crystal	space group	case	theory	result
Bi3SbO7	P-1	N_O, site 2i at 0.09 0.93 0.27	r2SCAN with HSE06 band edges	unpaired electrons (charge +1) 0.00; unpaired electrons (charge 0) 1; unpaired electrons (charge -1) 0.00
K4Na2Si6O15	C2/c	F_O, site 8f at 0.14 0.11 0.62, in the growth that favours it most	r2SCAN with HSE06 band edges	formation energy with Fermi level in mid gap -0.35 eV